First-principles data

crystal, symmetry, system, theory, remark, result, experiment
vacancy-ordered double perovskite rubidium hexachlorotitanate(IV), -, -, PET-OMat-S (machine-learned potential), -, E_form -2.0 eV atom⁻¹, formation enthalpy = -1767 kJ/mol
W₆Cr₇, R-3m, -1.5% (0001) biaxial strain, SCAN, -, computed E_gap 0.0 eV, -
WSeO6, P4mm, -, PBE, doubtful: the gap is so narrow that the bands may be crossed or inverted, computed E_gap 0.1 eV, -
Ta₃Nb₃CN₂, P3m1, "(0001)-plane biaxial strain: -2.25%, cell clamped out of plane", LDA, -, computed E_gap 0.0 eV, -
K₂CaH₂Br₂, P4/mmm, -, PBE+D3, -, electron effective mass 0.81 mₑ, -
tetragonal PbTiO3, P4mm, +2.4% uniaxial strain along [110], PBEsol, -, computed minimum vertical band gap 1.895 eV, -
Fe₃PtPdNi, Amm2, -0.8% [100] uniaxial strain, PBE, -, longest Fe bond length in the first coordination shell 2.829 Å; avg. transverse strain ε_T 0.207 %, -
ordered MoSi₁.₅Ge₀.₅, Amm2, -, PET-OMAD-S (machine-learned potential), -, lowest zone-center optical phonon frequency (negative if imaginary) 181.9 cm-1, -
ordered SrZr₀.₅Ti₀.₅O₃, Amm2, Amm2 symmetry before relaxation, r2SCAN, -, E_form -3.5 eV atom⁻¹, -
Ni₂Cu₂CdGe, P-6m2, -, PET-OMat-S (machine-learned potential), -, bulk modulus K 132 GPa, -
GeSiCSn, Pmn21, -2% uniaxial strain along [001], LDA, -, elastic strain energy 2.982 meV per atom; stress along the uniaxial loading direction (positive for tension) -2.677 GPa, -
ordered W₀.₅Mo₀.₅S₀.₅Se₁.₅, P3m1, +1.5% shear deformation between [1-100] and [11-20], HSE06@PBE, -, computed minimum vertical band gap 2.051 eV, -